First-principles data

Task: estimate the G0W0@ωB97X-D3(BJ)//ωB97X-D3(BJ) result for gaseous Ni(OMe)2 (name: dimethoxonickel) (remark: not checked against measurements).
Answer: BE of occupied level 1 (levels counted from the highest, degeneracies grouped) 9.7 eV, BE of occupied level 2 (levels counted from the highest, degeneracies grouped) 9.9 eV, BE of occupied level 3 (levels counted from the highest, degeneracies grouped) 10.1 eV, BE of occupied level 4 (levels counted from the highest, degeneracies grouped) 10.5 eV, BE of occupied level 5 (levels counted from the highest, degeneracies grouped) 10.6 eV and BE of occupied level 6 (levels counted from the highest, degeneracies grouped) 10.6 eV

Q: What does PBEsol on rescaled r2SCAN geometries give for the complex of an interstitial O atom and a substitutional P_Ru defect in Ru [P63/mmc] (96 atoms in the defect-free supercell) (remark: not checked against measurements; only an order of magnitude, with no vibrational entropy)?
A: The base-10 logarithm of the mass-action constant for pair formation at 100 °C (dilute solution, concentrations per host atom) is 19.6 and the base-10 logarithm of the mass-action constant for pair formation at 400 °C (dilute solution, concentrations per host atom) is 11.3.